formula  case  method  remark  substrate broken-bond count (final state)
Si(100)-(2×1), with one Cl on each dimer atom  one impact of a neutral 25 eV H atom, incident along the normal, aimed at a point 0.1 Å from the highest Si atom, on a line that passes 0.75 Å from Cl 1.9 Å above the top and 0.10 Å from Si at the top, slab at 0 K  r2SCAN molecular dynamics  not checked against measurements; the slab is thin for this impact; one trajectory, not a mean  0.00
amorphous SiO$_{2}$ with 4.1 nm⁻² Si-CH$_{3}$  one impact of a neutral 25 eV Ar atom, incident along the normal, on a line that passes 0.98 Å from H 1.2 Å above the top and 1.54 Å from H 1.4 Å above the top, slab at 0 K  r2SCAN molecular dynamics  not checked against measurements; a longer run might end differently; one trajectory, not a mean; a learned potential made the glass  0.00
Pt(111) without adsorbates  one impact of a neutral 4 eV Xe atom, incident axis tilted 45° from the surface normal, two top-layer Pt atoms 0.89 and 1.11 Å off axis, slab T = 0 K  r2SCAN molecular dynamics  not checked against measurements; one trajectory, not a mean  0.00